Relaxed structures from a DFT study of these cases:
- the reaction Ga* + Cl* + Hacnac(g) → Ga(acnac)* + HCl(g) (acnac = 4-iminopent-2-en-2-olate) at a top Ga atom (originally bonded to 3 N and 2 Cl) on GaN(0001), with three Cl for every four top Ga atoms
- a top Ga atom (originally bonded to 3 N and 2 Cl) carrying 1 acnac (the surface has 1 Cl fewer; acnac = 4-iminopent-2-en-2-olate) on GaN(0001), with three Cl for every four top Ga atoms

They can include metastable forms and reference structures, such as a clean host or a free molecule. Learned potentials proposed many of the starting structures, and made any amorphous part.

A slab (C5Cl8Ga48H17N49O), relaxed in r2SCAN+rVV10 with the first 57 atoms held:
128
Lattice="11.0056 0 0 -5.5028 9.5311 0 0 0 32.5" pbc="T T F"
H 1.829 0.009 6
H -0.906 1.589 6
H 1.829 3.167 6
H 7.332 3.187 6
H 4.597 4.766 6
H 7.332 6.345 6
H 1.829 6.364 6
H -0.906 7.943 6
H 1.829 9.522 6
N 7.339 0.003 7.02
N 4.586 1.589 6.954
N 10.085 1.589 7.02
N 1.836 3.18 7.02
N 7.339 3.174 7.02
N -0.917 4.766 6.954
N 4.582 4.766 7.02
N -3.667 6.357 7.02
N 1.836 6.351 7.02
N -0.921 7.943 7.02
N 4.586 7.943 6.954
N -3.667 9.528 7.02
Ga 3.708 0.068 7.603
Ga 0.917 1.589 7.639
Ga 6.341 1.589 7.603
Ga 3.708 3.109 7.603
Ga -1.795 3.245 7.603
Ga 0.838 4.766 7.603
Ga 6.42 4.766 7.639
Ga -1.795 6.286 7.603
Ga 3.708 6.422 7.603
Ga 0.917 7.943 7.639
Ga 6.341 7.943 7.603
Ga 3.708 9.463 7.603
N 3.668 0 9.56
N 9.171 0 9.56
N 0.917 1.589 9.56
N 6.42 1.589 9.56
N -1.834 3.177 9.56
N 3.668 3.177 9.56
N 0.917 4.766 9.56
N 6.42 4.766 9.56
N -1.834 6.354 9.56
N 3.668 6.354 9.56
N -4.586 7.943 9.56
N 0.917 7.943 9.56
Ga 1.834 0 10.198
Ga 7.337 0 10.198
Ga -0.917 1.589 10.198
Ga 4.586 1.589 10.198
Ga 1.834 3.177 10.198
Ga 7.337 3.177 10.198
Ga -0.917 4.766 10.198
Ga 4.586 4.766 10.198
Ga -3.669 6.354 10.198
Ga 1.834 6.354 10.198
Ga -0.917 7.943 10.198
Ga 4.586 7.943 10.198
N 1.844 0.013 12.129
N -0.909 1.585 12.141
N 7.343 3.161 12.13
N 4.588 4.764 12.132
N -3.653 6.355 12.136
N 1.809 6.357 12.136
N 4.58 7.946 12.125
N 1.829 9.517 12.146
N 4.584 1.592 12.154
N 1.844 3.178 12.154
N -0.927 4.773 12.164
N -0.92 7.94 12.151
Ga 6.435 4.757 12.734
Ga 3.646 6.356 12.727
Ga -4.581 7.955 12.722
Ga 9.166 0.003 12.785
Ga 0.923 1.588 12.804
Ga 6.42 1.576 12.797
Ga -1.83 3.168 12.795
Ga 3.679 3.181 12.809
Ga 0.912 4.761 12.805
Ga -1.828 6.369 12.842
Ga 0.9 7.941 12.833
Ga -1.829 9.527 12.81
N -4.59 7.966 14.648
N 3.668 0.021 14.747
N 0.933 1.59 14.736
N 6.429 1.57 14.735
N 9.173 3.148 14.736
N 0.905 4.757 14.749
N 6.448 4.756 14.656
N 3.633 6.363 14.654
N 3.679 9.508 14.741
N 3.711 3.23 14.799
N -1.857 6.39 14.843
N 0.884 7.936 14.775
Ga 4.599 7.908 15.228
Ga 4.633 4.851 15.287
Ga 7.274 6.376 15.28
Ga 1.836 0.009 15.387
Ga -0.899 1.571 15.425
Ga 4.603 1.609 15.39
Ga 1.835 3.182 15.422
Ga 7.343 3.16 15.356
Ga -0.935 4.743 15.394
Ga 1.814 6.352 15.394
Ga 1.838 9.513 15.426
Ga -0.925 8.033 15.562
O 4.648 1.011 17.126
Cl 5.47 6.279 17.082
N -0.801 7.653 17.428
Cl 10.197 1.329 17.547
Cl 2.066 2.894 17.534
Cl 7.007 3.353 17.476
Cl 2.204 6.149 17.513
H -0.715 6.637 17.477
Cl -3.678 8.9 17.459
Cl -0.961 4.581 17.554
Cl 1.957 9.39 17.558
C 4.611 1.064 18.413
H 4.529 3.22 18.532
C -0.796 8.109 18.675
C -0.885 9.424 19.14
C 4.603 2.352 19.174
H 0.155 6.395 19.541
H -1.59 6.432 19.74
C -0.691 7.053 19.743
H 5.523 2.417 19.76
H 3.764 2.35 19.871
H 4.608 0.01 20.214
H -0.573 7.497 20.727

A slab (C5Cl8Ga48H17N49O), relaxed in r2SCAN+rVV10 with the first 57 atoms held:
128
Lattice="11.0056 0 0 -5.5028 9.5311 0 0 0 32.5" pbc="T T F"
H 1.829 0.009 6
H -0.906 1.589 6
H 1.829 3.167 6
H 7.332 3.187 6
H 4.597 4.766 6
H 7.332 6.345 6
H 1.829 6.364 6
H -0.906 7.943 6
H 1.829 9.522 6
N 7.339 0.003 7.02
N 4.586 1.589 6.954
N 10.085 1.589 7.02
N 1.836 3.18 7.02
N 7.339 3.174 7.02
N -0.917 4.766 6.954
N 4.582 4.766 7.02
N -3.667 6.357 7.02
N 1.836 6.351 7.02
N -0.921 7.943 7.02
N 4.586 7.943 6.954
N -3.667 9.528 7.02
Ga 3.708 0.068 7.603
Ga 0.917 1.589 7.639
Ga 6.341 1.589 7.603
Ga 3.708 3.109 7.603
Ga -1.795 3.245 7.603
Ga 0.838 4.766 7.603
Ga 6.42 4.766 7.639
Ga -1.795 6.286 7.603
Ga 3.708 6.422 7.603
Ga 0.917 7.943 7.639
Ga 6.341 7.943 7.603
Ga 3.708 9.463 7.603
N 3.668 0 9.56
N 9.171 0 9.56
N 0.917 1.589 9.56
N 6.42 1.589 9.56
N -1.834 3.177 9.56
N 3.668 3.177 9.56
N 0.917 4.766 9.56
N 6.42 4.766 9.56
N -1.834 6.354 9.56
N 3.668 6.354 9.56
N -4.586 7.943 9.56
N 0.917 7.943 9.56
Ga 1.834 0 10.198
Ga 7.337 0 10.198
Ga -0.917 1.589 10.198
Ga 4.586 1.589 10.198
Ga 1.834 3.177 10.198
Ga 7.337 3.177 10.198
Ga -0.917 4.766 10.198
Ga 4.586 4.766 10.198
Ga -3.669 6.354 10.198
Ga 1.834 6.354 10.198
Ga -0.917 7.943 10.198
Ga 4.586 7.943 10.198
N 1.85 0.005 12.135
N 10.085 1.592 12.123
N 1.844 3.186 12.129
N 7.332 3.167 12.146
N -0.912 4.761 12.143
N 7.343 6.334 12.131
N 4.586 7.941 12.134
N 1.809 9.53 12.136
N 4.581 1.586 12.154
N 4.586 4.768 12.152
N 1.844 6.359 12.154
N -0.924 7.95 12.161
Ga 9.149 0.002 12.726
Ga 0.922 1.601 12.728
Ga -4.571 7.934 12.729
Ga 3.675 0.015 12.842
Ga 6.403 1.587 12.828
Ga 3.674 3.172 12.811
Ga 9.166 3.179 12.786
Ga 0.923 4.765 12.798
Ga 6.421 4.753 12.802
Ga -1.83 6.344 12.795
Ga 3.679 6.358 12.809
Ga 0.912 7.937 12.811
N 9.135 0.01 14.654
N 0.912 1.612 14.651
N 3.669 3.199 14.746
N 9.181 3.152 14.74
N 6.429 4.747 14.739
N 0.933 4.767 14.732
N -1.833 6.326 14.736
N -4.557 7.933 14.652
N 3.645 0.035 14.844
N 6.387 1.582 14.772
N 3.71 6.406 14.798
N 0.904 7.934 14.752
Ga 10.102 1.553 15.233
Ga 1.77 0.021 15.282
Ga 4.633 8.027 15.282
Ga 7.317 0 15.394
Ga 1.837 3.187 15.387
Ga 7.34 3.158 15.426
Ga -0.899 4.747 15.421
Ga 4.603 4.786 15.392
Ga 7.342 6.338 15.356
Ga 1.834 6.358 15.422
Ga -0.935 7.92 15.397
Ga 4.577 1.679 15.56
O 4.647 4.188 17.127
Cl 5.472 9.458 17.081
N 4.704 1.298 17.427
H 4.791 0.283 17.475
Cl 1.827 2.549 17.459
Cl -0.807 4.505 17.544
Cl 2.066 6.072 17.534
Cl 7.005 6.534 17.476
Cl 2.206 9.328 17.513
Cl 7.459 3.037 17.557
Cl -0.962 7.757 17.557
C 4.61 4.24 18.414
H 4.53 6.396 18.534
C 4.708 1.754 18.674
C 4.618 3.069 19.14
C 4.602 5.528 19.176
H 5.66 0.039 19.538
H 3.915 0.078 19.741
C 4.815 0.698 19.741
H 5.52 5.591 19.764
H 3.761 5.527 19.871
H 4.609 3.185 20.215
H 4.935 1.142 20.726

A slab (C5Cl8Ga48H17N49O), relaxed in r2SCAN+rVV10 with the first 57 atoms held:
128
Lattice="11.0056 0 0 -5.5028 9.5311 0 0 0 32.5" pbc="T T F"
H 1.829 0.009 6
H -0.906 1.589 6
H 1.829 3.167 6
H 7.332 3.187 6
H 4.597 4.766 6
H 7.332 6.345 6
H 1.829 6.364 6
H -0.906 7.943 6
H 1.829 9.522 6
N 7.339 0.003 7.02
N 4.586 1.589 6.954
N 10.085 1.589 7.02
N 1.836 3.18 7.02
N 7.339 3.174 7.02
N -0.917 4.766 6.954
N 4.582 4.766 7.02
N -3.667 6.357 7.02
N 1.836 6.351 7.02
N -0.921 7.943 7.02
N 4.586 7.943 6.954
N -3.667 9.528 7.02
Ga 3.708 0.068 7.603
Ga 0.917 1.589 7.639
Ga 6.341 1.589 7.603
Ga 3.708 3.109 7.603
Ga -1.795 3.245 7.603
Ga 0.838 4.766 7.603
Ga 6.42 4.766 7.639
Ga -1.795 6.286 7.603
Ga 3.708 6.422 7.603
Ga 0.917 7.943 7.639
Ga 6.341 7.943 7.603
Ga 3.708 9.463 7.603
N 3.668 0 9.56
N 9.171 0 9.56
N 0.917 1.589 9.56
N 6.42 1.589 9.56
N -1.834 3.177 9.56
N 3.668 3.177 9.56
N 0.917 4.766 9.56
N 6.42 4.766 9.56
N -1.834 6.354 9.56
N 3.668 6.354 9.56
N -4.586 7.943 9.56
N 0.917 7.943 9.56
Ga 1.834 0 10.198
Ga 7.337 0 10.198
Ga -0.917 1.589 10.198
Ga 4.586 1.589 10.198
Ga 1.834 3.177 10.198
Ga 7.337 3.177 10.198
Ga -0.917 4.766 10.198
Ga 4.586 4.766 10.198
Ga -3.669 6.354 10.198
Ga 1.834 6.354 10.198
Ga -0.917 7.943 10.198
Ga 4.586 7.943 10.198
N 1.839 0.003 12.134
N -0.916 1.591 12.121
N 1.857 3.187 12.134
N 7.327 3.172 12.141
N -3.647 6.344 12.136
N 1.828 6.365 12.149
N 4.584 7.939 12.128
N 1.813 9.524 12.132
N 4.575 1.577 12.16
N -0.913 4.762 12.153
N 4.591 4.774 12.151
N -0.922 7.945 12.157
Ga 9.152 0 12.726
Ga 0.925 1.605 12.735
Ga -4.578 7.93 12.735
Ga 6.411 1.581 12.804
Ga 3.689 3.179 12.813
Ga 9.162 3.172 12.774
Ga 0.928 4.764 12.795
Ga 6.429 4.77 12.801
Ga -1.817 6.354 12.833
Ga 3.661 6.362 12.794
Ga 0.902 7.944 12.832
Ga -1.842 9.521 12.829
N 9.142 0.008 14.65
N 0.921 1.625 14.659
N 6.401 1.573 14.742
N 9.165 3.131 14.724
N 0.948 4.755 14.734
N 6.448 4.777 14.735
N 6.426 7.924 14.662
N 3.71 3.199 14.773
N -1.793 6.347 14.789
N 3.671 6.403 14.755
N 0.89 7.955 14.776
N -1.895 9.525 14.816
Ga 1.744 0.012 15.302
Ga 10.107 1.544 15.253
Ga 4.606 8.003 15.262
Ga 7.328 0.003 15.409
Ga 4.581 1.594 15.434
Ga 1.861 3.183 15.391
Ga 7.325 3.164 15.392
Ga -0.895 4.716 15.367
Ga 4.617 4.81 15.408
Ga -3.643 6.357 15.39
Ga 1.825 6.368 15.425
Ga -0.919 7.981 15.54
Cl -0.01 0.019 17.075
O 4.819 0.851 17.116
H -0.807 6.511 17.412
N -0.826 7.529 17.392
Cl 2.089 2.519 17.453
Cl 7.26 3.101 17.53
Cl -0.791 4.204 17.48
Cl 4.702 5.116 17.526
Cl -3.686 6.851 17.502
Cl 2.289 9.38 17.515
Cl 1.829 6.144 17.56
C 4.683 0.893 18.409
H 4.583 3.035 18.549
C -0.875 7.941 18.646
C -0.921 9.254 19.123
C 4.707 2.166 19.177
H -1.757 6.205 19.52
H -0.002 6.237 19.583
H 5.673 2.243 19.684
C -0.895 6.856 19.683
H 3.931 2.147 19.943
H -0.987 9.364 20.196
H -0.937 7.265 20.689

A slab (C5Cl8Ga48H17N49O), relaxed in r2SCAN+rVV10 with the first 57 atoms held:
128
Lattice="11.0056 0 0 -5.5028 9.5311 0 0 0 32.5" pbc="T T F"
H 1.829 0.009 6
H -0.906 1.589 6
H 1.829 3.167 6
H 7.332 3.187 6
H 4.597 4.766 6
H 7.332 6.345 6
H 1.829 6.364 6
H -0.906 7.943 6
H 1.829 9.522 6
N 7.339 0.003 7.02
N 4.586 1.589 6.954
N 10.085 1.589 7.02
N 1.836 3.18 7.02
N 7.339 3.174 7.02
N -0.917 4.766 6.954
N 4.582 4.766 7.02
N -3.667 6.357 7.02
N 1.836 6.351 7.02
N -0.921 7.943 7.02
N 4.586 7.943 6.954
N -3.667 9.528 7.02
Ga 3.708 0.068 7.603
Ga 0.917 1.589 7.639
Ga 6.341 1.589 7.603
Ga 3.708 3.109 7.603
Ga -1.795 3.245 7.603
Ga 0.838 4.766 7.603
Ga 6.42 4.766 7.639
Ga -1.795 6.286 7.603
Ga 3.708 6.422 7.603
Ga 0.917 7.943 7.639
Ga 6.341 7.943 7.603
Ga 3.708 9.463 7.603
N 3.668 0 9.56
N 9.171 0 9.56
N 0.917 1.589 9.56
N 6.42 1.589 9.56
N -1.834 3.177 9.56
N 3.668 3.177 9.56
N 0.917 4.766 9.56
N 6.42 4.766 9.56
N -1.834 6.354 9.56
N 3.668 6.354 9.56
N -4.586 7.943 9.56
N 0.917 7.943 9.56
Ga 1.834 0 10.198
Ga 7.337 0 10.198
Ga -0.917 1.589 10.198
Ga 4.586 1.589 10.198
Ga 1.834 3.177 10.198
Ga 7.337 3.177 10.198
Ga -0.917 4.766 10.198
Ga 4.586 4.766 10.198
Ga -3.669 6.354 10.198
Ga 1.834 6.354 10.198
Ga -0.917 7.943 10.198
Ga 4.586 7.943 10.198
N 7.331 0.007 12.15
N 10.089 1.585 12.126
N 1.839 3.176 12.134
N 7.315 3.174 12.132
N -0.919 4.768 12.123
N 7.326 6.346 12.141
N 1.857 6.368 12.134
N -3.647 9.524 12.136
N 4.578 1.591 12.159
N 4.577 4.754 12.157
N -0.911 7.939 12.151
N 4.588 7.951 12.153
Ga 0.925 1.576 12.741
Ga 9.152 3.177 12.726
Ga 0.925 4.782 12.729
Ga 3.686 0.001 12.833
Ga 9.164 0.008 12.795
Ga 6.404 1.59 12.827
Ga 3.661 3.166 12.829
Ga 6.411 4.758 12.809
Ga -1.844 6.349 12.774
Ga 3.689 6.357 12.812
Ga -4.577 7.947 12.796
Ga 0.928 7.941 12.801
N 0.923 1.57 14.666
N 9.142 3.184 14.65
N 0.921 4.802 14.654
N 6.4 4.751 14.745
N -1.841 6.309 14.724
N 0.947 7.932 14.737
N -4.558 7.954 14.731
N 9.174 0.05 14.756
N 6.393 1.601 14.773
N 3.608 3.172 14.816
N 3.71 6.375 14.771
N -1.794 9.522 14.789
Ga -0.898 4.722 15.25
Ga -0.897 1.65 15.267
Ga 1.744 3.19 15.301
Ga 1.859 0.001 15.391
Ga 7.328 0.015 15.426
Ga 7.328 3.179 15.409
Ga 4.58 4.772 15.437
Ga 7.325 6.342 15.392
Ga 1.861 6.359 15.389
Ga -0.896 7.893 15.37
Ga 4.618 7.987 15.405
Ga 4.584 1.627 15.537
Cl -0.011 3.195 17.075
O 4.82 4.029 17.119
H 4.69 0.157 17.409
N 4.672 1.175 17.389
Cl 1.811 0.487 17.504
Cl 7.791 3.028 17.516
Cl 2.087 5.693 17.451
Cl 7.259 6.28 17.53
Cl -0.791 7.379 17.482
Cl 4.695 8.283 17.524
Cl 1.826 9.326 17.561
C 4.681 4.068 18.411
C 4.622 1.585 18.645
H 4.563 6.209 18.558
C 4.575 2.898 19.123
C 4.707 5.34 19.182
H -1.772 9.389 19.523
H -0.017 9.403 19.573
C 4.6 0.5 19.681
H 5.682 5.427 19.669
H 3.947 5.312 19.963
H 4.506 3.006 20.195
H 4.569 0.908 20.687
